According to HSE12s, the (100) facet of Au₈In in C2/m (17.2 Å slab) (remark: doubtful) has a vacuum work function of 4.80 eV. According to BEEF-vdW, the (100) facet of Ti₂Co₂Pd in P4/mbm (6.7 Å slab) has a vacuum work function of 4.08 eV. According to r²SCAN, a slab model of the (101̄0) surface of MgIn₂As₂ (thickness: approx. 10 Å, indexing: ordered cell, substitution: Tl for outermost In) has a vacuum work function of 4.44 eV. According to r2SCAN+D3(BJ), the (100) facet of Mg₂ScZn in I4/mmm (9.0 Å slab) has a vacuum work function of 3.67 eV. At the TM level, the (110) facet of NbRh₂Al in P4/mmm (4.1 Å slab) shows a vacuum work function of 4.50 eV. At the r²SCAN level, the (010) facet of Ba₂N₂At in C2/c (6.6 Å slab) shows a vacuum work function of 1.99 eV. According to rMS-RPBEl, a slab model of the (001) surface of InSe (ca. 9 Å thick, outermost indium exchanged for gallium) has a vacuum work function of 4.22 eV. At the HSE level, the (112̄0) facet of Ni₂SnSb in P6̄m2 (5.9 Å slab) shows a vacuum work function of 4.50 eV. According to GGA-PBEsol, the (110) facet of ZrCoNiSn in F4̄3m (4.4 Å slab) has a vacuum work function of 3.94 eV. At the GGA-PBEsol level, the (100) facet of CaPd₂GaGe in P4/nmm (6.2 Å slab) shows a vacuum work function of 3.94 eV. At the LDA level, a slab model of the (001) surface of HfCrP (ca. 8 Å thick, outermost hafnium exchanged for niobium) (remark: doubtful) shows a vacuum work function of 4.47 eV. At the HSE12s level, the (110) facet of RuCoGa₂ in Fm3̄m (10.3 Å slab) shows a vacuum work function of 4.65 eV.